We ran B2GP-PLYP-D3(BJ)//ωB97X-D3(BJ) on the gas-phase ion-pair formation e⁻ + Al(NEtMe2) → Al⁻ + NEtMe2⁺ + e⁻ (remark: not checked against measurements) and found that its thermodynamic threshold (T = 0 K) is 7.93 eV.
We ran CCSD(T)//ωB97X-D3(BJ) on dissociative electron capture by gaseous RhO2 to give RhO⁻ and atomic oxygen (remark: not checked against measurements; some of this molecule's thresholds have a large triples correction; spin-contaminated) and found that its thermodynamic threshold (T = 0 K) is 3.13 eV.
We ran r2SCAN-D4//ωB97X-D3(BJ) on the gas-phase dissociative ionization e⁻ + CF3SH → CF3S + H⁺ + 2 e⁻ (parent molecule: trifluoromethanethiol) (remark: not checked against measurements) and found that its thermodynamic threshold (T = 0 K) is 17.35 eV.
When the polar dissociation of an isolated SnFBr2 molecule to SnFBr⁺ and Br⁻ by electron impact is calculated with PBE0-D3(BJ)//ωB97X-D3(BJ) (remark: not checked against measurements), the thermodynamic threshold (T = 0 K) is 8.14 eV.
We ran PBE0-D3(BJ)//ωB97X-D3(BJ) on the electron-induced loss of a singly charged chlorine cation from gas-phase SiH2Cl leaving neutral SiH2 and 2 free electrons (remark: not checked against measurements) and found that its thermodynamic threshold (T = 0 K) is 16.86 eV.
We ran B2GP-PLYP-D3(BJ)//ωB97X-D3(BJ) on the gas-phase dissociative ionization e⁻ + WOCl4(NHMe2) → WOCl3(NHMe2)⁺ + Cl + 2 e⁻ (remark: not checked against measurements) and found that its thermodynamic threshold (T = 0 K) is 9.91 eV.
When the gas-phase dissociative electron attachment e⁻ + TeEt2 → TeEt + C2H5⁻ is calculated with PBE0-D3(BJ)//ωB97X-D3(BJ) (remark: not checked against measurements), the thermodynamic threshold (T = 0 K) is 2.49 eV.
We ran B2GP-PLYP-D3(BJ)//ωB97X-D3(BJ) on the gas-phase dissociative ionization e⁻ + ZrCp(NH2) → ZrCp + NH2⁺ + 2 e⁻ (remark: not checked against measurements; a ground state's spin is unsure) and found that its thermodynamic threshold (T = 0 K) is 15.61 eV.
We ran B2GP-PLYP-D3(BJ)//ωB97X-D3(BJ) on the gas-phase dissociative ionization e⁻ + WH2Cl3 → WH2Cl2⁺ + Cl + 2 e⁻ (remark: not checked against measurements; a structure keeps a stray imaginary mode) and found that its thermodynamic threshold (T = 0 K) is 11.72 eV.
We ran CCSD(T)//ωB97X-D3(BJ) on the electron-induced dipolar dissociation of gaseous CH2FCH=CH2 into H⁻ and CH2FCCH2⁺ (parent molecule: 3-fluoropropene) (remark: not checked against measurements) and found that its thermodynamic threshold (T = 0 K) is 12.08 eV.
We ran CCSD(T)//ωB97X-D3(BJ) on the gas-phase ion-pair formation e⁻ + SiCl2(AsH3) → SiCl(AsH3)⁺ + Cl⁻ + e⁻ (remark: not checked against measurements) and found that its thermodynamic threshold (T = 0 K) is 7.18 eV.
When the gas-phase dissociative ionization e⁻ + ZnCl(StBu) → Zn(StBu) + Cl⁺ + 2 e⁻ is calculated with ωB97M-V//ωB97X-D3(BJ) (remark: not checked against measurements), the thermodynamic threshold (T = 0 K) is 17.52 eV.
When the electron-induced loss of a singly charged hydrogen cation from gas-phase SiH3Cl leaving neutral SiH2Cl and 2 free electrons is calculated with ωB97M-V//ωB97X-D3(BJ) (remark: not checked against measurements), the thermodynamic threshold (T = 0 K) is 17.36 eV.
We ran r2SCAN-D4//ωB97X-D3(BJ) on the gas-phase electron-impact dissociative ionization e + CHFClBr → CHFCl⁺ + Br + 2e and found that its thermodynamic threshold (T = 0 K) is 11.16 eV.
When the gas-phase DEA channel Ru(OH)3 + e⁻ → Ru(OH)2 + OH⁻ is calculated with r2SCAN-D4//ωB97X-D3(BJ) (remark: not checked against measurements), the thermodynamic threshold (T = 0 K) is 1.58 eV.
When the SiH2(NH2)⁺ + NH2 + 2e⁻ channel in electron ionization of gas-phase SiH2(NH2)2 is calculated with CCSD(T)//ωB97X-D3(BJ) (remark: not checked against measurements), the thermodynamic threshold (T = 0 K) is 11.22 eV.
We ran B2GP-PLYP-D3(BJ)//ωB97X-D3(BJ) on the gas-phase DEA channel Hf(NH2)3 + e⁻ → Hf(NH2)2 + NH2⁻ (remark: not checked against measurements; the spin-orbit correction may lower a closed shell slightly too much) and found that its thermodynamic threshold (T = 0 K) is 3.66 eV.
When dissociative electron capture by gaseous SiClBrI to give SiClBr⁻ and atomic iodine is calculated with CCSD(T)//ωB97X-D3(BJ) (remark: not checked against measurements), the thermodynamic threshold (T = 0 K) is 0.01 eV.
When the EI fragmentation WCl3(NH2) + e⁻ → [NH2]⁺ + WCl3 + 2e⁻ (gas phase) is calculated with B2GP-PLYP-D3(BJ)//ωB97X-D3(BJ) (remark: not checked against measurements), the thermodynamic threshold (T = 0 K) is 14.75 eV.
We ran CCSD(T)//ωB97X-D3(BJ) on the gas-phase dissociative ionization e⁻ + AuBr → Au + Br⁺ + 2 e⁻ (remark: not checked against measurements; includes a large, rough spin-orbit shift) and found that its thermodynamic threshold (T = 0 K) is 14.24 eV.
When Cl⁻ production by DEA to gas-phase BHCl with BH as the neutral fragment is calculated with B2GP-PLYP-D3(BJ)//ωB97X-D3(BJ) (remark: not checked against measurements), the thermodynamic threshold (T = 0 K) is 0.99 eV.
We ran r2SCAN-D4//ωB97X-D3(BJ) on the gas-phase dissociative electron attachment e⁻ + MoCpBr → MoCp⁻ + Br (remark: not checked against measurements) and found that its thermodynamic threshold (T = 0 K) is 3.61 eV.
When the gas-phase dissociative electron attachment e⁻ + ZrMe(OMe) → Zr(OMe)⁻ + CH3 is calculated with PBE0-D3(BJ)//ωB97X-D3(BJ) (remark: not checked against measurements; a ground state's spin is unsure), the thermodynamic threshold (T = 0 K) is 2.44 eV.
We ran r2SCAN-D4//ωB97X-D3(BJ) on dissociative electron capture by gaseous MnOBr2 to give MnOBr⁻ and atomic bromine (remark: not checked against measurements) and found that its thermodynamic threshold (T = 0 K) is 0.20 eV.